rev-vdW-DF2 gives adsorbed HCOO on the (110) surface of molybdenum (1.12 nm² cell) (remark: at best metastable in rev-vdW-DF2; a forced packing, past saturation) a work function (12.5 per nm²) of 6.24 eV and a mean Bader charge per adsorbate (12.5 per nm²) of -0.72 e. HSE06 hybrid DFT gives W on Zn's site in ZnInGaO4 in R3m an emission width at 300 K (hole capture at charge +3) of 0.76 eV. DFT (PBEsol) predicts that oxygen grain boundary diffusion in fcc rhodium at the Σ9 (114)[1-10] symmetric tilt GB (remark: the same calculation in r2SCAN missed its lab check) has an energy of the substitutional O above the most stable state of O there of 0.87 eV and an energy of the interstitial O above the most stable state of O there of 0.00 eV. r²SCAN+rVV10 predicts that the reaction O-AlMeCl* + H2O → O-AlCl(OH)* + CH4 (co-reactant's ligand exchange; following O-H* + AlMe2Cl → O-AlMeCl* + CH4; the grafted Al is bonded to one O and two OH of the surface) on hydroxylated α-Al2O3(0001) with 15.3 bridging OH/nm² (1.37 nm² cell) (remark: this method missed its lab check on barriers) has an activation barrier (from the adsorbed state) of 0.64 eV, a transition-state energy (relative to the separated reactants) of -0.04 eV and a reverse barrier (from the adsorbed products) of 2.06 eV. r²SCAN on PBEsol geometries predicts that Cl randomly substituted for N in Ta2N in P-3m1, trigonal (6.1 per 100 lattice sites, or 18% of the N sites) (remark: many defects may have changed form on relaxing; not fully relaxed) has a density of states at the Fermi level of 0.44 states/(eV atom). LAK on r²SCAN geometries gives an O atom (bonded to 3 Ga; 2.64 Å from the defect) at an O vacancy holding one H (charge +1; as H on metal; the missing O was bonded to 3 Ga; nearest metals Ga at 1.8 Å, Ga at 2.0 Å, Ga at 2.3 Å, Ga at 3.3 Å and Zn at 3.4 Å) in a-GaZnO (Ga:Zn = 2:1) (remark: such values missed their lab check; a learned potential made the glass) a quadrupole coupling C_Q of ¹⁷O of 5.76 MHz. HSE06 on r²SCAN geometries gives a Ga atom (neighbours O at 1.80, 1.82 and 1.84 Å; nearest metal Zn at 2.77 Å; 1.89 Å from the defect) with the most spin in its sphere at an O vacancy (charge +1; the missing O was bonded to 2 Ga and 2 Zn; nearest metals Ga at 1.9 Å, Zn at 1.9 Å, Zn at 2.5 Å, Zn at 3.0 Å and Ga at 3.1 Å) in a-GaZnO (Ga:Zn = 1:1) (remark: not checked against measurements; a learned potential made the glass; this method's Ga and In couplings were 30 to 70% too small in two measured radicals; the isotropic part lacks core polarization; this form is never the stable one in HSE06) an isotropic ⁶⁹Ga hyperfine coupling of 995 MHz, a principal ⁶⁹Ga hyperfine value (smallest in size) of 944 MHz, a principal ⁶⁹Ga hyperfine value (middle in size) of 947 MHz and a principal ⁶⁹Ga hyperfine value (largest in size) of 1094 MHz. r2SCAN meta-GGA gives V_Zn–2H near the a-HfO2/a-InGaZn4O7 interface (2.2 Å into the amorphous InGaZn4O7 from interface 1) (remark: one site in one model; the defect moves or rebonds away from this site; includes a wider rearrangement of the stack; the passivant doesn't stay bonded at the defect; not checked against measurements) a binding energy (positive if bound) relative to 2 separate atoms of interstitial H 5.8 Å into the amorphous InGaZn4O7 (Fermi level at the VBM of amorphous InGaZn4O7) of 2.05 eV. HSE06 + Boltzmann transport with a constant relaxation time predicts that La4Al5Br2 in Cmmm (r2SCAN structure, axes c < a < b) (remark: the same calculation in r2SCAN missed its lab check on Hall coefficients for a constant mean free path; so anisotropic that a polycrystal's value can lie far from the mean) has an ordinary weak-field Hall coefficient at 295 K (negative if electron-like) (field along a) of -16.0 ×10⁻¹⁰ m³/C, an ordinary weak-field Hall coefficient at 295 K (negative if electron-like) (field along b) of -11.8 ×10⁻¹⁰ m³/C, an ordinary weak-field Hall coefficient at 295 K (negative if electron-like) (field along c) of -10.7 ×10⁻¹⁰ m³/C and an ordinary weak-field Hall coefficient at 295 K (negative if electron-like) (averaged over directions) of -12.9 ×10⁻¹⁰ m³/C. ωB97M-V//ωB97X-D3(BJ) gives the gas-phase dissociation SiF(OMe)2 → Si(OMe)2 + F (remark: not checked against measurements) a bond dissociation energy at 0 K of 4.35 eV. HSE06 on r²SCAN geometries gives an O atom (bonded to 2 In and 1 Zn; 3.36 Å from the defect) at interstitial H (charge -1; as a hydroxyl; nearest metals Ga at 2.3 Å, Zn at 2.4 Å, Zn at 2.5 Å, Ga at 2.6 Å and In at 2.8 Å) in amorphous In-Ga-Zn oxide (In:Ga:Zn = 1:1:2) (remark: such values missed their lab check; a learned potential made the glass; metals trap two of the electrons, and in HSE06 such forms are almost never as stable as charge +1; includes a lasting rearrangement of the glass) a quadrupole coupling C_Q of ¹⁷O of 4.27 MHz. PBE0-D3(BJ)//ωB97X-D3(BJ) predicts that gaseous V(SH)2⁻ (quintet, anion of: bis(sulfanyl)vanadium) (remark: the triplet is spin-contaminated, so the true gap may differ much) has an electronic energy of the triplet relative to the quintet of 0.61 eV.